4H-silicon carbide, arsenic-oxygen pair (As_Si–O_C), polytype 4H, total charge Q = +1, local symmetry Cs
functional: HSE06 at r2SCAN's lattice
mean O–Si distance (defect O to 3 Si neighbours): 1.811 Å